1. TaV2Si6 in C222, gap: HSE06, wavelength: 365, period: 100, width: 30, height: 150: r2SCAN, with independent particles n_film(365 nm) 3.98, film extinction coefficient at 365 nm 2.13
2. BaCaTaN3 in C2/c, monoclinic: r2SCAN shear modulus of elasticity 51 GPa, modulus of elasticity 134 GPa
3. Si18BC16N in Pm: r2SCAN theoretical Eg 0.00 eV
4. AlWO4 in C2/m, temperature: 300: r2SCAN+U largest principal value of the r2SCAN+U BTE lattice thermal conductivity tensor at room temperature 44.53 W/(m·K), average lattice thermal conductivity of the isotopically pure crystal at room temperature (BTE, r2SCAN+U) 33.10 W/(m·K), Γ_4ph/Γ_total of heat-carrying phonons at room temperature (r2SCAN+U, BTE) 2.0 %, Λ50 (r2SCAN+U phonon BTE, 300 K) 73.0 nm, r2SCAN+U phonon thermal conductivity in the a direction at room temperature from Boltzmann transport theory 25.69 W/(m·K), b-axis lattice thermal conductivity κl at room temperature from Boltzmann transport theory at the r²SCAN+U level 44.53 W/(m·K)
5. mercurous molybdate (Hg2MoO4) in P2/c, monoclinic: HSE06 formation energy per atom -1.25 eV per atom
6. Sc2Si4O11 in C2/c, monoclinic: r2SCAN compression modulus 104 GPa
7. Li2Mg3Be12SiN12 in P-31m, trigonal: HSE06 average volume per atom 7.1 A^3/atom
8. HfVF6 in Fm-3m: r2SCAN (remark: the magnetic order is undecided) magnetic moment per atom 0.38 Bohr magnetons per atom
9. silver tetraiodozincate (Ag2ZnI4) in I-4, tetragonal: r2SCAN magnetic moment per atom 0.00 Bohr magnetons per atom
10. Ba3Pd2Cu2 in R-3m, rhombohedral: PBEsol line resistivity at 8 nm linewidth and 300 K (square cross-section) 37.2 μΩ cm
11. germanium diiodide (GeI2) in R-3m, rhombohedral, (0001) face: r2SCAN+rVV10 E_surf 0.11 J m-2
12. MgPd2Ag in I4/mmm, tetragonal, (112) face: r2SCAN E_vac − EF 4.37 eV
13. sodium trifluorostannate (NaSnF3) in Pnma, orthorhombic: r2SCAN formation energy per atom -2.60 eV per atom
14. RaCu2O4 in P4/mnc, tetragonal: r2SCAN+U calculated density 5.92 g/cm3, decomposition energy ΔEd (compound minus competing phases) 49 meV/atom
15. LuMg2S3 in P-3m1, trigonal, (10-13) face: r2SCAN E_surf 0.64 J m-2
16. KTlRe2O8 in P1: r2SCAN average volume per atom 17.9 A^3/atom
17. YCoNiSi2 in I-4m2, tetragonal: PBEsol formation energy per atom -0.89 eV per atom
18. PdWO4 in Pnma: r2SCAN+U magnetic moment per atom 0.00 Bohr magnetons per atom
19. vanadium digermanide (VGe2) in P6222, hexagonal: r2SCAN compression modulus 145 GPa
20. Ca4SbBr5 in I41/amd, tetragonal: r2SCAN high-frequency dielectric constant ε∞ 3.98
21. BaSr3In5Ga3Ge15 in R3, rhombohedral: r2SCAN compression modulus 49 GPa
22. GaAlF6 in R-3: a fit to the RPA's screening (on r2SCAN's bands) range-separation parameter μ 1.51 Å⁻¹
23. BiSbS3 in Pnma, (100) surface: r2SCAN+rVV10 E_surf 0.25 J m-2
24. HfTaPt4 in Amm2: Meep, on r2SCAN wire-grid polarisation extinction ratio for 365 nm light 51.8 dB, wire-grid polarizer transmittance at 365 nm 56 %